Task: estimate the r2SCAN+rVV10 result for a short-circuited RuAl(110)/Hf0.5Zr0.5O2(001)/RuAl(110) capacitor with a ferroelectric Pca2_1 film (8 cation planes thick, ordered alloy, CsCl-type RuAl strained to fit the film, abrupt single-domain model, polarization counted from cubic fluorite, with 1/2 F added for each outermost cation at its top interface, polarized toward the top interface, at the interface that the polarization points away from) (remark: not checked against measurements).
Answer: 2D density of O(film)···Al(electrode) close contacts 7.6 per nm², closest O(film)···Al(electrode) contact 1.82 Å, average O–Al contact length (O in the film, Al in the electrode) 1.86 Å, 2D density of O(film)···Ru(electrode) close contacts 11.4 per nm², closest O(film)···Ru(electrode) contact 2.14 Å and average O–Ru contact length (O in the film, Ru in the electrode) 2.22 Å